When the etch step *NbF + *F → NbF2(g) (the Nb is an adatom, and takes F from the terrace) on Nb(110) with 3.3 F per nm² on its terrace (1.23 nm² cell) is calculated with RPBE//r2SCAN+rVV10 (remark: not checked against measurements), the reaction energy (to the adsorbed products, before desorption) is -0.49 eV.
We ran BEEF-vdW on rev-vdW-DF2 geometries on an ordered monolayer of the amine C8H19N (R-NH2 → RNH2*, R = octyl) on clean titanium (0001) surface (packing density 5.39 molecules/nm², 2 per supercell) (remark: not checked against measurements; r2SCAN+rVV10's magnetism here may be an artefact) and found that its work function of the uncoated surface is 4.53 eV.
We ran rev-vdW-DF2 on CH3CH2I adsorbed on Mo(110) precovered with 1.1 PhMe per nm² (cell cross-section 1.75 nm^2) and found that its net Bader charge on the adsorbate is -0.15 e, its work function change on adsorption is -0.33 eV and its highest harmonic wavenumber of the adsorbate is 3035 cm-1.
When Ba on Mg's site in MgZn7Se8 in F-43m (an ordered alloy) is calculated with DD-RSH-CAM, the zero phonon line (electron capture at charge +1) is 2.67 eV, the relaxation energy (electron capture at charge +1) is 0.40 eV, the mean phonon energy (electron capture at charge +1) is 17 meV, the classical barrier to nonradiative capture (electron capture at charge +1) is 3.19 eV, the emission peak if radiative (electron capture at charge +1) is 2.27 eV and the emission width at 300 K (electron capture at charge +1) is 0.35 eV.
We ran rev-vdW-DF2 on Ti_4 cluster supported on a MoS2 monolayer (most stable configuration found, no reaction with the surface) (remark: the same calculation in r2SCAN+rVV10 missed its lab check; the intact adatom is only metastable; rests on an intact structure that is metastable against reacting with the surface) and found that its binding energy per atom against isolated adatoms (positive if bound) is 1.12 eV and its energy to detach one atom as an isolated adatom is 0.68 eV.
When the band of the O-H stretch of OH bonded to Si (one mode per cell) at the reacting site after the step O-HfBr3* + NH3 → O-HfBr2(NH2)* + HBr (earlier: HfBr4 binds at O-H and loses Br as HBr) on (101)-oriented alpha-cristobalite SiO2 with 4.9 Q3 Si-OH surface sites per nm² (supercell cross-section 1.6 nm²) is calculated with rev-vdW-DF2 (remark: not checked against measurements; the product may have lower forms), the infrared intensity (per cell, field normal to the surface) is 6.7 km/mol.
We ran r²SCAN on Hf segregant at the Ti-terminated Cu(111)/TiN(111) coincidence interface (on the most strongly compressed Cu site, 0.66 nm²/solute, 4:3 matched surface cells, rotated 30°, TiN strained by -2.4%/-2.4%) (remark: not checked against measurements; an idealized interface, with no sites tried inside the TiN) and found that its segregation energy from a substitutional site in bulk Cu (negative if bound) is -0.05 eV.
When the In_Hf defect in ferroelectric orthorhombic hafnia (defect charge 0, electron spin 1/2, point symmetry ~C1) is calculated with HSE (remark: a lower, rearranged state exists; the electron may be partly the host's own), the net spin on all the Hf atoms is -0.04 electrons, the net spin on all the In atoms is 0.00 electrons and the net spin on all the O atoms is 1.04 electrons.
We ran r2SCAN with semicore states on a Zn atom (bonded to 4 O at 1.93 to 2.01 Å) in amorphous InZnO_x (In/Zn = 1/2) (melt-quench model no. 3, without defects) (remark: such values missed their lab check; a learned potential made the glass) and found that its quadrupole coupling C_Q of ⁶⁷Zn is -15.2 MHz.
We ran ωB97M-V//ωB97X-D3(BJ) on an intermediate of the gas-phase reaction Ru(EtCp)(dmpd) + Si(NH2)4 → Ru(EtCp)(NH2) + Si(NH2)3(CH(C(CH2)(CH3))2) (singlet, with both the old and the new bonds; second reactant: a molecular model of an amino group; surface modeled: silicon nitride; dmpd: 2,4-dimethylpentadienyl) (remark: not checked against measurements) and found that its enthalpy at 298 K relative to the separated reactants is 101.9 kJ/mol.
When the aqueous cleavage of the Si-Cl bond of Si(SiH3)3-Cl (a cluster model of silicon after a halogen's etch) by HO2⁻ (keeping its O-O bond) (3 additional explicit waters, etchant concentration 1 mol/L, associative mechanism, alternative to the lowest-energy path located) is calculated with r2SCAN-D4/SMD//B3LYP-D4 (remark: this method missed its lab check; rough, as a constrained structure stands in for a saddle), the Gibbs energy barrier at 25 °C (largest rise from the reactants or any minimum reached first) is 26.1 kJ/mol.
When the Nb_Cu defect 3.6 Å below the Cu(100) surface is calculated with BEEF-vdW on rescaled rev-vdW-DF2 geometries (remark: the same calculation in rev-vdW-DF2 missed its lab check on pure metals), the substitution energy (Nb taken from solid Nb, Cu returned to solid Cu) is 1.23 eV and the segregation energy (from the like site 5.4 Å deep, negative if this site is favored) is 0.09 eV.
When a Zn atom (neighbours O at 1.89, 1.98 and 1.99 Å; nearest metal Zn at 2.72 Å; 2.09 Å from the defect) at an O vacancy (charge +2; the missing O was bonded to 1 Ga and 3 Zn; nearest metals Zn at 2.1 Å, Ga at 2.3 Å, Zn at 2.5 Å, Zn at 2.7 Å and Zn at 2.9 Å) in amorphous GaZnO_x (Ga/Zn = 1/2) is calculated with r2SCAN ΔSCF (remark: not checked against measurements; a learned potential made the glass; includes a lasting rearrangement of the glass; without the cell's charged background, about 0.2 eV higher per unit of positive charge), the core-level Zn 2p binding-energy shift (relative to its element's mean in the defect-free film) is 0.98 eV.
When the reaction Ti(N(CH3)2)3(Cp)* → Ti(N(CH3)2)3* + (Cp)* on Si-terminated C54-TiSi2(111) precovered with 17.6 Ti per nm² (cell cross-section 1.82 nm^2) is calculated with optB88-vdW//rev-vdW-DF2 (remark: the same calculation in rev-vdW-DF2 missed its lab check on clean surfaces' barriers; the program warned about an electronic state), the energy of the transition state relative to the gas-phase reactant is -3.54 eV.
When the reaction H(surface) + 1/2 Cl2(g) → Cl(surface) + 1/2 H2(g) on Ge(100)-(2×1), with one H on each dimer atom, after replacing 4.7 H per nm² by Cl (1.28 nm² cell) is calculated with rev-vdW-DF2//r2SCAN+rVV10 (remark: r2SCAN+rVV10 missed its lab check on metals), the mean reaction energy (from zero up to this coverage) is -1.53 eV.
When an O atom (neighbours Zn at 2.05 Å (which has 4 O), In at 2.15 Å (5 O), In at 2.16 Å (6 O), In at 2.41 Å (6 O); 2.56 Å from the defect) at an O vacancy (charge +2; the missing O was bonded to 3 In and 2 Zn; nearest metals In at 2.3 Å, Zn at 2.5 Å, In at 2.5 Å, Zn at 2.5 Å and In at 2.6 Å) in amorphous mixed oxide of indium, gallium and zinc in the atomic proportions 4:1:1 is calculated with LAK on r2SCAN geometries (remark: such values missed their lab check; a learned potential made the glass; includes a lasting rearrangement of the glass; the sign means little, as η is near 1), the quadrupole coupling C_Q of ¹⁷O is 2.15 MHz and the field-gradient asymmetry η is 0.98.
When cleavage on the (100) plane of ScN in Fm-3m is calculated with r²SCAN (remark: this method missed its lab check; leaves out plastic flow and lattice trapping), the Griffith mode-I fracture toughness is 1.05 MPa m^0.5.
When the reaction Si-N + HBr → Si-Br + H-N of one molecule with one Si-N bond in Si40O40N18C10H14 model of amorphous SiOCN with 11 at.% hydrogen (minimum over the sampled bonds of this type) is calculated with rev-vdW-DF2 on r2SCAN+rVV10 geometries (remark: barely checked against measurements; the glass is a bond-switching model; probably about 0.2 eV too low, to judge by coupled cluster on molecules; the attacked bond doesn't fully break), the transition-state energy (relative to the free gas and the empty glass) is 0.11 eV.
We ran binary-encounter-Bethe (BEB) theory on Hartree-Fock orbitals with an ωB97M-V threshold on gaseous Rh(NH2)(OAc)2 (name: bis(acetato)(amido)rhodium) (remark: not checked against measurements; its ionization threshold is unsure) and found that its total electron-impact ionization cross section at 10 eV is 0.157 Å² and its total electron-impact ionization cross section at 12 eV is 0.449 Å².
When a Ga atom (bonded to 4 O; 3.23 Å from the defect) at interstitial H (charge +1; as a hydroxyl; nearest metals Zn at 2.5 Å, In at 2.5 Å, Ga at 2.7 Å, In at 2.7 Å and In at 2.9 Å) in amorphous mixed oxide of indium, gallium and zinc in the atomic proportions 2:1:1 is calculated with r²SCAN (remark: not checked against measurements; a learned potential made the glass; includes a lasting rearrangement of the glass; without the cell's charged background, about 0.2 eV higher per unit of positive charge; with the core hole its sign may differ), the initial-state Ga 1s binding-energy shift (relative to its element's mean in the defect-free film) is -0.63 eV and the initial-state Ga 1s binding-energy shift (relative to the same atom without the defect) is -0.15 eV.
When the (F_O–V_Ga) defect complex in β-gallium(III) oxide (CN(Ga site) = 4 O at 1.84 Å on average, CN(O site) = 3 Ga at 1.91 Å on average, total moment 1 μ_B in the -1 charge state and 0 μ_B in the -2 charge state, using the metastable structure of the -1 charge state) is calculated with DD-r2SCAN (remark: the host also self-traps holes; such barriers missed their lab check, and real ones can be far lower), the Marcus capture barrier (hole capture at charge -2) is 0.16 eV.
When a Ga atom (bonded to 5 O; 3.14 Å from the defect) at interstitial H (charge -1; as H on metal; nearest metals Ga at 1.5 Å, Ga at 2.5 Å, Ga at 3.0 Å, Ga at 3.1 Å and Ga at 3.3 Å) in amorphous In-Ga oxide (In:Ga = 1:2) is calculated with LAK on r2SCAN geometries (remark: such values missed their lab check; a learned potential made the glass; usually not the lowest form at this charge), the quadrupole coupling C_Q of ⁷¹Ga is -13.5 MHz.
We ran ωB97M-V/SMD//B3LYP-D4 with no outer waters on the aqueous [Mn(CH2N5)2(H2O)4] complex (octahedral, sextet, ligand bound by 2 ring N; ligand, in any protonation state: 5-aminotetrazolate) and found that its lowest Wiberg bond order from Mn to the ligand's ring N is 0.20, its highest Wiberg bond order from Mn to the ligand's ring N is 0.21, its lowest Wiberg bond order from Mn to water is 0.13 and its highest Wiberg bond order from Mn to water is 0.14.
We ran r²SCAN on an O vacancy with added F near the interface of amorphous HfO2 on amorphous InGa3Zn2O8 (1.0 Å into the amorphous HfO2 from interface 1) (remark: one site in one model; includes a wider rearrangement of the stack; a lower structure may be missing; not checked against measurements) and found that its binding energy (positive if bound) relative to interstitial F 4.0 Å into the amorphous HfO2 (Fermi level at the VBM of amorphous InGa3Zn2O8) is 1.19 eV.